crystal  space group  functional  volume [Å³/atom]
Dy2ScAlTeSe5  Cm  r2SCAN+D4  23.7